According to hybrid DFT (HSE06), ZnRuGa (Pmmm) has a volume of 16.7 Å³ per atom.
At the DFT (PBEsol) level, MgZrRuAg (P4mm, #99) (remark: without LO-TO splitting) shows a highest zone-center phonon of 286 cm⁻¹.
At the r²SCAN+SOC level, NiCuIn4 (P4/mmm, #123) (under 1.5 GPa pressure) shows a density of states within about 0.2 eV of the Fermi level of 0.336 states/eV per atom.
At the PBEsol+DMFT level, Ru3Al (Fm-3m, #225) (lattice fixed to that of Fe3Al) shows a largest lasting moment of a d shell in the paramagnet of 0.500 μB, a largest instantaneous moment of a d shell of 1.635 μB and a mass enhancement of the quasiparticles of 1.501.
According to HSE12s, WMoSn (I4/mmm, #139) (+0.5% (001) biaxial strain) has a computed band gap of 0.00 eV.
According to hybrid DFT (HSE06), K2SiH6 (Fm-3m, #225) has a lowest optical phonon at the zone centre (negative if imaginary) of 121.1 cm⁻¹.
At the PET-OMat-S (machine-learned potential) level, Y3FeSb (Pm-3m, #221) shows a formation energy of -0.24 eV per atom.
At the r²SCAN+rVV10 level, NaSe2F2 (C2/m, #12) shows a volume of 17.8 Å³ per atom.
At the DFT (r2SCAN) level, Al8CoPtNi2 (C2/m, #12) shows a density of states within about 0.4 eV of the Fermi level of 0.310 states/eV per atom and a highest zone-centre vibration of the computed cell of 389.1 cm⁻¹.
At the DFT (r2SCAN) level, ordered NiGa0.5Al0.5 (Fm-3m, #225) shows a lattice constant a of 5.738 Å, a density of 7.527 g/cm³, a mean distance to the nearest neighbour of 2.485 Å and a shortest distance from Ni to another atom of 2.485 Å.
At the DFT (PBEsol) level, ordered Sc0.5Al0.5N (R-3m, #166) shows a computed band gap of 0.45 eV.
According to DFT (r2SCAN), TiNiCo4 (F-43m, #216) (lattice fixed to that of TiIrCo4) (remark: doubtful) has a mean distance to the nearest neighbour of 2.475 Å and a mean distance from the Ni site to its 16 nearest neighbours of 2.777 Å.